First-principles data

| compound | space group | method | remark | result |
|---|---|---|---|---|
| CaMg2Bi2 | P-3m1 | HSE06 + spin-orbit coupling | - | undoped Seebeck coefficient (300 K) 6 μV/K |
| GePdS | Pca2₁, orthorhombic | r²SCAN + spin-orbit coupling | The undoped crystal's own electrons and holes change the coefficient by 10 μV/K or more up to 10¹⁸ per cm³ at 300 K, up to 10¹⁹ at 600 K and up to 10²⁰ at 900 K, and the second set's often at heavier doping and lower temperature too. Those values, of which some even have their sign reversed, hang on the gap, and on giving electrons and holes the same relaxation time. r2SCAN usually makes a gap too narrow. HSE06 gives these bands a gap of 0.46 eV | undoped Seebeck coefficient (b, 300 K) -85 μV/K |
| antimony trisulfide | P2₁/c, monoclinic | r²SCAN + spin-orbit coupling | - | undoped Seebeck coefficient (900 K) -72 μV/K |